| formula | space group | case | method | remark | result |
|---|---|---|---|---|---|
| (101)-oriented tetragonal Ni₄LaGe₂ surface | I4/mcm | 5.2 Å film | hybrid DFT (HSE06) | doubtful: it includes the strain energy of another functional's geometry | surface energy 1.32 J/m² |
| orthorhombic NbTi₃Ge₈ | C222 | - | r2SCAN+SOC | - | density of states within about 0.4 eV of the Fermi level 0.306 states/eV per atom |